Hg₅S₃SeTe (R3m), (0001)-plane biaxial strain: -4.5%; PBE+D3; volume 27 Å³ per atom
V₄SrO₁₀ (P-1); PBE+U; volume 14 Å³ per atom
AgLiSe (P4/nmm), (001)-plane biaxial strain: -2%; DFT-PBEsol; lattice constant a 3.903 Å
InGaAlP3 (P3m1); HSE06@PBE; calculated smallest direct gap 1.750 eV
Si5CGe4 (R3m); DFT-r2SCAN; lattice constant a 3.775 Å; lattice constant c 46.37 Å; density 3.856 g/cm³; mean distance to the nearest neighbour 2.246 Å; shortest distance from C to its first shell of neighbours 1.901 Å; longest distance from C to its first shell of neighbours 1.901 Å
Zr₃Si₃N₈ (P-6); DFT-PBEsol; elastic constant C33 293.6 GPa; elastic constant C44 21.45 GPa; Poisson's ratio (Hill average) 0.388; longitudinal speed of sound in a polycrystal 6.315 km/s; transverse speed of sound in a polycrystal 2.698 km/s; elastic Debye temperature 381.2 K
Pb₂Cs₂Cl₃Br₃ (P-4m2), (001)-plane biaxial strain: -1%; PET-MAD-S 1.6 (machine-learned potential); energy relative to the unstrained cell 1.453 meV/atom; mean in-plane stress, positive in tension -0.581 GPa
ilmenite zinc metastannate, (0001)-plane biaxial strain: +0.5%; DFT-PBEsol; volume 12 Å³ per atom
CuCo (P-6m2); DFT-PBE; net moment 0.8 μB per atom
Ba2TiPbO6 (P4/mmm); SevenNet-l3i5 (machine-learned potential); volume 15 Å³ per atom
ordered Hf₀.₅Ti₀.₅N (P4/mmm), (001)-plane biaxial strain: +2%; PET-OMAD-S (machine-learned potential); volume 11 Å³ per atom
Ga₃AuCo (P3m1), lattice fixed to that of CoAuAl₃; DFT (LDA); calculated band gap 0.0 eV